| Crystal | Case | Functional | WBI(Hf–O_leaving) | Partial charge on the central Hf from IAO population analysis [e] | IAO charge q(O) of the leaving atom [e] |
|---|---|---|---|---|---|
| the second transition state in the aqueous cleavage of the Hf-O bond of Hf(OH)3-OAl(OH)2(H2O) (a cluster model of doped or mixed HfO2) by H3PO4 | 3 further explicit waters, etchant at 1 mol/L, a path on which the metal first binds the new group; at this point: H transfer | ωB97M-V/SMD//B3LYP-D4 | 0.51 | 1.80 | -0.83 |
| the second transition state in the aqueous cleavage of the Hf-O bond of Hf(OH)3-OHf(OH)3 (a cluster model of HfO2) by HBr | 3 further explicit waters, etchant at 1 mol/L, its parts already together, a path on which the metal first binds the new group; at this point: Hf-O breaks | ωB97M-V/SMD//B3LYP-D4 | 0.06 | 1.67 | -0.83 |
| third activated complex of the reaction in which an aqueous HF₂⁻ ion breaks the hafnium–oxygen bond of the HfO₂ model compound Hf(OH)₃-OHf(OH)₃ | no further explicit waters, etchant at 1 mol/L, a path on which the metal first binds the new group; at this point: H transfer | ωB97M-V/SMD//B3LYP-D4 | 0.67 | 1.93 | -0.88 |